First-principles data

* MgP4O8 (space group P-1): r2SCAN heat of formation -1.51 eV/atom
* ordered Ga1.5Al0.5PN (space group Cmm2): r2SCAN heat of formation -0.49 eV/atom
* Cs3ClI2 (space group P-3m1): HSE06 heat of formation -1.85 eV/atom
* Sr2ZnAsSb (space group P2_1/m): r2SCAN heat of formation -1.06 eV/atom
* W5Ru3 (space group P-4m2): PET-MAD-S 1.6 (machine-learned potential) heat of formation 0.10 eV/atom
* K2SrSnS4 (space group I-42m): r²SCAN+D3(BJ) heat of formation -1.50 eV/atom
* InGa (space group P4/mmm): AM05 (remark: doubtful: it includes the strain energy of another functional's geometry) heat of formation 0.03 eV/atom
* Ti4NiGaC2 (space group P-6m2): r²SCAN+rVV10 heat of formation -0.73 eV/atom
* Cu2ZnGeSe4 (space group I-4): BEEF-vdW heat of formation -0.37 eV/atom
* YFBr2 (space group P63/mmc): rVV10 heat of formation -2.90 eV/atom
* Rb2TeBr4 (space group I4/mmm): PET-OMat-S (machine-learned potential) heat of formation -1.29 eV/atom
* W2Se2STe (space group Cm): r²SCAN+rVV10 heat of formation -0.55 eV/atom